Simulation summary

With DFT-PBEsol, we obtain for a (110)-oriented slab of HfAgCuIn (around 14 angstroms thick, outermost silver swapped out for lithium) an electron work function of 3.82 eV.
With r²SCAN+D4, we obtain for Cs3Rb2AuBi2 in #166 a conduction-band effective mass of 0.18 m_0.
Calculations on a neutral missing Ca atom (v_Ca) (10-fold site) in Ca5Ag in #12 (36-atom supercell) with optPBE-vdW yield a density of electronic states g(E) within roughly 0.4 eV on either side of the Fermi level of 1.132 states/eV per atom.
With PET-MAD-S 1.6 (machine-learned potential), we obtain for a neutral missing Pt atom (v_Pt) (site 1 of 4) in MoPt9Cu2 in #123 (relative to the pure elements, supercell of 48 atoms) a formation energy of 1.36 eV.
Calculations on neutral Rh on the La site (Rh_La) in CaLaRh2 in #123 (relative to the pure elements, supercell of 32 atoms) with DFT-r2SCAN yield a formation energy of 2.86 eV.
With r²SCAN+SOC, we obtain for In substituting for Ge in a sheet of SnGeTe3 (1 in 6) (remark: doubtful: it includes the strain energy of another functional's geometry) a substitution energy E_sub of -0.20 eV.
Calculations on Co2PtNi in #139 with DFT-PBEsol yield a bulk modulus K of 243 GPa.
With WC, we obtain for an In atom occupying a Sn lattice site (In_Sn) in Sr2ZrSnO6 in #14 (1/4 substitution) a total magnetization of the cell of 0.959 μ_B and a maximum local spin moment of 0.104 μ_B.